DFT results

[r2SCAN] substitutional rhenium on an nickel site in a-Ni55W45, mean over sites (remark: not checked against measurements; a learned potential made the glass; only 2 sites gave a value; sites were chosen for an easy hop of the host's atom): binding energy to a neighbouring Ni vacancy (positive if they attract) = 0.00 eV